DFT results

| compound | symmetry | theory | result |
|---|---|---|---|
| trigonal ZrHfO | P3m1 | MACE-MPA-0 (machine-learned potential) | shear modulus (Hill average) 71.30 GPa; Young's modulus (Hill average) 188.6 GPa; elastic constant C11 287.3 GPa; elastic constant C12 135.1 GPa; elastic constant C13 127.3 GPa; elastic constant C33 249.1 GPa |
| monoclinic GaAlMg2S5 | C2/m | MACE-MPA-0+D3(BJ) (machine-learned potential) | shear modulus (Hill average) 27.51 GPa; Young's modulus (Hill average) 69.96 GPa; highest zone-centre vibration of the computed cell 544.0 cm⁻¹; energy of mixing from Mg2Ga2S5 and Mg2Al2S5 in the P-3m1 structure -4.148 meV/atom; Poisson's ratio (Hill average) 0.271 |